* Cu2ZnSiTeS3 (space group Cm, #8): DFT-r2SCAN high-frequency dielectric constant 7.71, lattice contribution to the static dielectric constant 2.47, refractive index (RI) 2.78, optical birefringence 0.132, optical reflectivity at photon energies below E_g 0.221, electronic polarizability 26.2 Å³ per formula unit
* CsAgNpS3 (space group Cmcm, #63): r2SCAN+rVV10 and HSE06 high-frequency dielectric constant 5.40, lattice contribution to the static dielectric constant 5.07, refractive index (RI) 2.32, optical birefringence 0.487, optical reflectivity at photon energies below E_g 0.159, electronic polarizability 23.0 Å³ per formula unit